crystal & symmetry & functional & number of electrons in occupied 4p states per Rb atom & occupied Rb 4p band center relative to the valence band maximum [eV] & number of electrons in occupied 3p states per Si atom & occupied Si 3p band center relative to the valence band maximum [eV] & number of electrons in occupied 2p states per O atom & occupied O 2p band center relative to the valence band maximum [eV] \\
\hline
ORb$_{2}$Se$_{2}$Si & C2/m, #12 & r2SCAN+rVV10 & 6.0 & -10.24 & 1.5 & -5.00 & 5.1 & -4.37 \\